Calculated properties

Task: estimate the PBE0-D3(BJ)//ωB97X-D3(BJ) result for the gas-phase dissociative ionization e⁻ + pyrazole → C3H3N2⁺ (SMILES C1=C[N]N=C1) + H + 2 e⁻.
Answer: 0 K thermochemical limit for the reaction 14.01 eV

Q: What does CCSD(T)//ωB97X-D3(BJ) give for the gas-phase dissociative ionization e⁻ + SiMe2(NH2)2 → SiMe(NH2)2⁺ + CH3 + 2 e⁻ (remark: not checked against measurements)?
A: The 0 K thermochemical limit for the reaction is 9.39 eV.

Q: What does ωB97M-V//ωB97X-D3(BJ) give for the gas-phase dissociative ionization e⁻ + NiClBr → NiBr + Cl⁺ + 2 e⁻ (remark: not checked against measurements)?
A: The 0 K thermochemical limit for the reaction is 16.63 eV.

Task: estimate the ωB97M-V//ωB97X-D3(BJ) result for the gas-phase dissociative electron attachment e⁻ + TiCl3(NCO) → TiCl2(NCO)⁻ + Cl (remark: not checked against measurements; far from the other functionals).
Answer: 0 K thermochemical limit for the reaction 1.48 eV

Q: What does PBE0-D3(BJ)//ωB97X-D3(BJ) give for the gas-phase dissociative ionization e⁻ + RuH(PF3)4 → RuH(PF3)3⁺ + PF3 + 2 e⁻ (remark: not checked against measurements)?
A: The 0 K thermochemical limit for the reaction is 9.13 eV.

Task: estimate the PBE0-D3(BJ)//ωB97X-D3(BJ) result for the CF3OCF2⁻ + F dissociation channel of electron attachment to an isolated CF3OCF3 molecule (parent molecule: bis(trifluoromethyl) ether) (remark: not checked against measurements).
Answer: 0 K thermochemical limit for the reaction 3.25 eV

Q: What does CCSD(T)//ωB97X-D3(BJ) give for the gas-phase dissociative electron attachment e⁻ + Sn(OH)4 → Sn(OH)3 + OH⁻ (remark: not checked against measurements)?
A: The 0 K thermochemical limit for the reaction is 2.11 eV.

Task: estimate the r2SCAN-D4//ωB97X-D3(BJ) result for dissociative ionization of gas-phase MoOCl by electron impact to give MoO⁺ + Cl + 2e⁻ (remark: not checked against measurements; a ground state's spin is unsure).
Answer: 0 K thermochemical limit for the reaction 12.39 eV

Task: estimate the B2GP-PLYP-D3(BJ)//ωB97X-D3(BJ) result for the gas-phase dissociative ionization e⁻ + Zn(NHtBu) → Zn⁺ + NHtBu + 2 e⁻ (remark: not checked against measurements).
Answer: 0 K thermochemical limit for the reaction 10.11 eV

Task: estimate the PBE0-D3(BJ)//ωB97X-D3(BJ) result for the gas-phase dissociative ionization e⁻ + GaH(NMe2)2 → Ga(NMe2)2⁺ + H + 2 e⁻ (remark: not checked against measurements).
Answer: 0 K thermochemical limit for the reaction 9.57 eV

Task: estimate the ωB97M-V//ωB97X-D3(BJ) result for the gas-phase dissociative ionization e⁻ + PCl2(SMe) → PCl(SMe) + Cl⁺ + 2 e⁻ (remark: not checked against measurements).
Answer: 0 K thermochemical limit for the reaction 16.35 eV

Task: estimate the PBE0-D3(BJ)//ωB97X-D3(BJ) result for the gas-phase dissociative ionization e⁻ + IrCp(CO)(PH3) → IrCp(CO)⁺ + PH3 + 2 e⁻ (remark: not checked against measurements).
Answer: 0 K thermochemical limit for the reaction 9.49 eV

Task: estimate the ωB97M-V//ωB97X-D3(BJ) result for the MoF2Cl2⁻ + Cl dissociation channel of electron attachment to an isolated MoF2Cl3 molecule (remark: not checked against measurements).
Answer: 0 K thermochemical limit for the reaction -0.54 eV

Q: What does ωB97M-V//ωB97X-D3(BJ) give for the gas-phase dissociative electron attachment e⁻ + Ti(OEt)4 → Ti(OEt)3⁻ + OEt (remark: not checked against measurements; a structure keeps a stray imaginary mode)?
A: The 0 K thermochemical limit for the reaction is 3.73 eV.

Task: estimate the PBE0-D3(BJ)//ωB97X-D3(BJ) result for the gas-phase dissociative ionization e⁻ + HfCl2(NEt2) → HfCl(NEt2)⁺ (rearranged) + Cl + 2 e⁻ (remark: not checked against measurements).
Answer: 0 K thermochemical limit for the reaction 11.22 eV

Task: estimate the r2SCAN-D4//ωB97X-D3(BJ) result for the gas-phase dissociative ionization e⁻ + SFCl → SCl + F⁺ + 2 e⁻ (remark: not checked against measurements).
Answer: 0 K thermochemical limit for the reaction 21.02 eV

Task: estimate the CCSD(T)//ωB97X-D3(BJ) result for the gas-phase dissociative ionization e⁻ + BMe2(AsH3) → BMe(AsH3) + CH3⁺ + 2 e⁻ (remark: not checked against measurements; a ground state's spin is unsure; the neutral has a lower form).
Answer: 0 K thermochemical limit for the reaction 13.31 eV

Q: What does PBE0-D3(BJ)//ωB97X-D3(BJ) give for the gas-phase dissociative ionization e⁻ + HNsBu2 → CH3CH2CHNHCH(CH3)CH2CH3 + CH3⁺ + 2 e⁻ (parent molecule: di-sec-butylamine)?
A: The 0 K thermochemical limit for the reaction is 13.25 eV.

Task: estimate the ωB97M-V//ωB97X-D3(BJ) result for the gas-phase dissociative electron attachment e⁻ + Cr(CO)4 → Cr(CO)3⁻ + CO (remark: not checked against measurements; the double hybrid and the other functionals disagree; a ground state's spin is unsure).
Answer: 0 K thermochemical limit for the reaction 0.15 eV

Task: estimate the ωB97M-V//ωB97X-D3(BJ) result for the gas-phase reaction e + LuH3 → LuH2 + H⁺ + 2e (remark: not checked against measurements).
Answer: 0 K thermochemical limit for the reaction 16.59 eV

Q: What does PBE0-D3(BJ)//ωB97X-D3(BJ) give for BiS(g) + e⁻ → Bi(g) + S⁻(g) (remark: not checked against measurements)?
A: The 0 K thermochemical limit for the reaction is 1.30 eV.

Q: What does B2GP-PLYP-D3(BJ)//ωB97X-D3(BJ) give for the gas-phase dissociative ionization e⁻ + WPhCl5 → WPhCl4⁺ + Cl + 2 e⁻ (remark: not checked against measurements)?
A: The 0 K thermochemical limit for the reaction is 9.65 eV.

Task: estimate the r2SCAN-D4//ωB97X-D3(BJ) result for the gas-phase dissociative ionization e⁻ + mmp → CH3OCH2C(CH3)2⁺ + O + 2 e⁻ (parent molecule: 1-methoxy-2-methyl-2-propoxyl radical) (remark: not checked against measurements).
Answer: 0 K thermochemical limit for the reaction 10.66 eV

Task: estimate the r2SCAN-D4//ωB97X-D3(BJ) result for the gas-phase dissociative electron attachment e⁻ + CFClI → CFCl + I⁻ (remark: not checked against measurements).
Answer: 0 K thermochemical limit for the reaction -1.47 eV